{"compound": "ordered Mg0.5Zn0.5Ga", "space_group": "Pnma", "method": "DFT-r2SCAN", "heat of formation [eV per atom]": -0.09}
{"compound": "BaO6Te2", "space_group": "Cmcm", "method": "DFT-HSE06", "calculated electronic band gap [eV]": 3.33}
{"compound": "Au3K3Sb2", "space_group": "R-3m", "method": "DFT-r2SCAN", "bulk modulus B [GPa]": 22}
{"compound": "calcite-type gallium borate", "method": "r²SCAN, harmonic", "upper limit of the r2SCAN phonon spectrum [cm^-1]": 1422, "lowest cell-doubling phonon frequency (r2SCAN, negative if imaginary) [cm^-1]": 145, "upper-to-lower edge frequency ratio of the lowest phonon band gap (r2SCAN, 1 if no gap)": 1.21, "C_V per unit volume at 298 K (r²SCAN, harmonic) [MJ/(m³·K)]": 2.912}
{"compound": "AlFeO5Ti", "space_group": "Cmc21", "system": "gap: HSE06, wavelength: 589, thickness: 500", "method": "r²SCAN+U", "calculated Kane energy at the minimum direct band gap [eV]": 0.01}
{"compound": "C4Ta3Ti", "space_group": "Pm-3m", "system": "wavelength: 1240, thickness: 10", "method": "DFT-r2SCAN", "CIE b*": 13, "C* value in CIELAB colour space": 15, "fraction of incident solar radiation absorbed by a flat surface [%]": 38, "visible light transmission (VLT) at 10 nm film thickness [%]": 49, "width of the photon-energy range with indefinite permittivity [eV]": 0.00, "reflectance difference between polarizations at 1240 nm [points]": 0}
{"compound": "NaAg2GaF6", "space_group": "P21/c", "method": "DFT-r2SCAN", "clamped-ion dielectric permittivity ε(∞)": 2.53, "lowest Γ-point optical vibrational wavenumber [cm^-1]": 47, "highest Γ-point phonon frequency including LO–TO splitting [cm^-1]": 535}
{"compound": "CdSn2As2", "space_group": "R-3m", "system": "(0001) surface", "method": "r²SCAN+rVV10", "surface formation energy [J/m2]": 0.35}
{"compound": "Rh8Ir", "space_group": "I4/mmm", "system": "(110) surface", "method": "DFT-r2SCAN", "workfunction [eV]": 5.07}
{"compound": "O4RuTa", "space_group": "C2/m", "system": "gap: HSE06, wavelength: 248, period: 100, width: 30, height: 150", "method": "r²SCAN, with independent particles", "Re(ñ) of the film at 248 nm": 2.55, "248 nm k value of the film": 0.72}
{"compound": "Hf3Se2", "space_group": "P63/mmc", "method": "r²SCAN+rVV10, harmonic", "lowest zone-center optical phonon frequency from r2SCAN (imaginary modes shown as negative) [cm^-1]": 52, "r2SCAN maximum zone-center phonon frequency without the nonanalytic correction [cm^-1]": 223, "lowest cell-doubling phonon frequency (r2SCAN, negative if imaginary) [cm^-1]": 27, "frequency of the most unstable phonon mode in r2SCAN with van der Waals corrections (negative, or 0 if none is unstable) [cm^-1]": 0, "upper limit of the r2SCAN phonon spectrum [cm^-1]": 238, "avg. phonon freq. (DFT, r2SCAN) [cm^-1]": 154}
{"compound": "HgMgO4Zn2", "space_group": "I-42m", "method": "Boltzmann equation in r²SCAN", "wave-like tunneling fraction of the lattice thermal conductivity at 300 K calculated with r2SCAN [%]": 4.46, "κ_L,max/κ_L,min at 300 K (r2SCAN, BTE)": 1.65, "minimum over directions of the lattice thermal conductivity κ_l at 300 K from r2SCAN Boltzmann transport [W/mK]": 2.94, "mode-averaged phonon linewidth normalized by frequency at 300 K with the r2SCAN meta-GGA [%]": 2.1, "average κ_L at 300 K (BTE, r2SCAN) [W/mK]": 4.21}
{"compound": "ordered Sr0.75Ca0.25Ge2", "space_group": "R32", "method": "Meep, on r²SCAN", "193 nm extinction ratio as a wire-grid polarizer [dB]": 9.7, "transmission of the wire grid at 193 nm [%]": 27}
{"compound": "Ga4GeSb2Te", "space_group": "I-4", "system": "temperature: 600, bands: hse06, carriers: holes, doping: 19", "method": "perturbation theory (r²SCAN)", "high-frequency dielectric constant used as input to AMSET": 14.5}
{"compound": "ZnIn2Te4", "space_group": "I-4", "method": "AMSET (on r²SCAN's bands)", "photodiode electron mobility μ_n [cm² V⁻¹ s⁻¹]": 448.9, "hole drift mobility in the photodiode [cm² V⁻¹ s⁻¹]": 67.7}
{"compound": "Ge2O6Ti", "space_group": "C2/c", "method": "r²SCANh, of the electrons alone, at long wavelengths", "birefringence": 0.089, "index of refraction": 1.880}
{"compound": "GaInSe3", "space_group": "P61", "method": "r²SCAN+rVV10 with independent particles and HSE06's gap, at 589 nm", "birefringence at 589 nm (if below the direct band gap)": 0.082, "index of refraction at λ = 589 nm (if hν is below the direct bandgap)": 2.88}
{"compound": "La3P2Te", "space_group": "P-3m1", "method": "DFT-r2SCAN", "transparency bandwidth above the lowest plasmon energy [eV]": 0.62, "width of the photon-energy range with indefinite permittivity [eV]": 0.27, "C* value in CIELAB colour space": 4, "CIE L*": 61, "a* value": -1, "CIE b*": -3}
{"compound": "MgSe3Zn2", "space_group": "Cc", "method": "AMSET without the carriers' screening of phonons (r²SCAN's bands fitted to HSE06's, with spin-orbit coupling)", "polar optical phonon (POP) fraction of intrinsic electron scattering at 900 K [%]": 95, "thermoelectric power factor (PF) anisotropy ratio, best/worst axis, with electron doping optimised for the best axis (AMSET, T = 900 K)": 1.0, "n-type PF_max at 900 K (AMSET, best axis) [μW/(cm K²)]": 4.6, "electrical conductivity σ calculated with AMSET for 10¹⁹ cm⁻³ electron doping at 900 K [S/cm]": 84, "μ_n from AMSET at 900 K and 10¹⁹ electrons/cm³ [cm² V⁻¹ s⁻¹]": 52}
{"compound": "Bi2OSe2", "space_group": "C2/m", "system": "temperature: 600, bands: hse06, carriers: electrons, doping: 19", "method": "phonons at Γ and the response to a field (r²SCAN+rVV10)", "low-frequency dielectric constant used as input to AMSET": 32.8, "effective polar phonon frequency in energy units [meV]": 25}
{"compound": "B1 calcium oxide", "method": "r²SCAN+rVV10", "density ρ [g/cm³]": 3.42, "ΔE vs. competing phases [meV per atom]": -979, "cohesive energy [eV per atom]": 5.81, "experimental value": "density = 3.4 g/cm³ (298 K), cohesive energy = 1062 kJ/mol (standard enthalpy of atomisation)"}
{"compound": "epsilon-dititanium nitride", "method": "r²SCAN+rVV10", "density ρ [g/cm³]": 4.98, "ΔE vs. competing phases [meV per atom]": -52, "cohesive energy [eV per atom]": 6.38, "DOS at the Fermi level [per eV per atom]": 0.45, "experimental value": "density = 4.913 g/cm³ (X-ray density)"}
{"compound": "Sc2SiSe", "space_group": "I41/amd", "system": "temperature: 600", "method": "DFT-r2SCAN", "four-phonon contribution to the total scattering rate of heat-carrying phonons at 600 K (BTE, r2SCAN) [%]": 16.1, "phonon mean free path at 50% cumulative lattice thermal conductivity at 600 K (BTE, r2SCAN) [nm]": 15.9}
{"compound": "TmTaSi", "space_group": "P4/nmm", "method": "DFT-r2SCAN", "width of the photon-energy range with indefinite permittivity [eV]": 0.00, "C* value in CIELAB colour space": 3, "CIE L*": 74.7, "a* value": 2, "CIE b*": -1, "minimum plasma energy over polarizations [eV]": 2.44}
{"compound": "ordered ZnSe0.5S0.5", "space_group": "P3m1", "method": "r²SCAN+rVV10", "net magnetic moment μ [μB per atom]": 0.00}
{"compound": "N2Sc7Sn3", "space_group": "I4/mmm", "method": "DFT-r2SCAN", "heat of formation [eV per atom]": -1.21}
{"compound": "B3C2Sc2", "space_group": "Cmmm", "method": "DFT-r2SCAN", "ρ(300 K) for 8 nm × 8 nm wire (r2SCAN, SOC-corrected where applicable) [μΩ-cm]": 30.9, "Drude relaxation time at 300 K (r2SCAN, with any spin-orbit correction) [fs]": 9.9, "phonon-limited resistivity at 77 K from the Ziman formula (r2SCAN, including any spin-orbit correction) [μΩ-cm]": 1.13, "bare plasma frequency from the r2SCAN functional, after any correction for spin-orbit effects [eV]": 4.78, "r2SCAN phonon-limited temperature coefficient of resistivity α at 300 K with any correction for spin-orbit coupling [% per K]": 0.478, "ratio of the resistivity along the least conductive direction to that along the most conductive": 1.50}
{"compound": "CHf2Zn", "space_group": "Cmcm", "method": "the Boltzmann equation for a metal (r²SCAN, scaled by Ziman's formula, with PBEsol's spin-orbit correction)", "phonon-limited resistivity at 77 K from the Ziman formula (r2SCAN, including any spin-orbit correction) [μΩ-cm]": 5.27}
{"compound": "Ga4O8Sn", "space_group": "C2/m", "method": "DFT-HSE06", "volume per atom [A^3/atom]": 11.6}
{"compound": "Cd(C6H6PO2)Cl·H2O", "space_group": "C2/c", "method": "DD-r²SCANH with spin-orbit coupling", "energy by which the lowest direct gap exceeds the band gap with the DD-r2SCANH functional [eV]": 0.14}
{"compound": "PdTe5", "space_group": "P2/m", "system": "(110) surface", "method": "DFT-r2SCAN", "workfunction [eV]": 4.85}
{"compound": "La3GaO6", "space_group": "Cmc21", "method": "DFT-HSE06", "calculated electronic band gap [eV]": 5.51}